Simulation summary

formula  space group  system  theory  plasma energy in r2SCAN, with any correction for spin-orbit coupling [eV]
tetragonal Y5Ir2Si  I4/mcm, No. 140  spin-orbit: if heavy  the bands' velocities (r2SCAN, with PBEsol's spin-orbit correction)  1.78
Hf2ZrInB4  P3m1  spin-orbit: if heavy  the bands' velocities (r2SCAN, with PBEsol's spin-orbit correction)  3.40
orthorhombic HfGeSi  Cmcm, No. 63  spin-orbit: if heavy  the bands' velocities (r2SCAN, with PBEsol's spin-orbit correction)  3.94
orthorhombic BaPt3Zn2  Cmmm, No. 65  -  the bands' velocities (r2SCAN, with PBEsol's spin-orbit correction)  3.20
rhombohedral HfTi3OsIr3Sb4  R3m, No. 160  spin-orbit: if heavy  the bands' velocities (r2SCAN, with PBEsol's spin-orbit correction)  2.02
orthorhombic Y4NiAu3  Pmm2, No. 25  -  the bands' velocities (r2SCAN, with PBEsol's spin-orbit correction)  3.59
PdBi2  I4/mmm  spin-orbit: if heavy  the bands' velocities (r2SCAN, with PBEsol's spin-orbit correction)  4.82
tetragonal TaMoN  P4/nmm, No. 129  spin-orbit: if heavy  the bands' velocities (r2SCAN, with PBEsol's spin-orbit correction)  5.39
hexagonal Ta3WN4  P-6m2, No. 187  spin-orbit: if heavy  the bands' velocities (r2SCAN, with PBEsol's spin-orbit correction)  4.20
PtSe  R-3m  spin-orbit: if heavy  the bands' velocities (r2SCAN, with PBEsol's spin-orbit correction)  5.08
Na2AgSb2  C2/m  -  the bands' velocities (r2SCAN, with PBEsol's spin-orbit correction)  2.89
rhombohedral Sc4As3Te  R-3m, No. 166  spin-orbit: if heavy  the bands' velocities (r2SCAN, with PBEsol's spin-orbit correction)  2.61